Simulation summary

formula & system & functional & remark & min. d(N–Ti), adsorbate N to surface Ti [Å] \\
\hline
NH$_{2}$ on the TiN(111) surface passivated by 1 ML of oxygen in the next nitrogen lattice sites, a third of it O-H groups and the rest bare O & adsorbed as the whole molecule, 1.08 per square nanometre & RPBE & an idealized termination; at best metastable, as a reacted form is lower in r2SCAN+rVV10; a bond of the surface opens & 1.92 \\
SiMe3(NMe2) adsorbed on bare C54-TiSi2(001) & adsorbed as the whole molecule, 0.64 per square nanometre & rev-vdW-DF2 & the thin slab distorts; the surface is metastable, as it has a lower form; a bond of the surface opens & 2.42 \\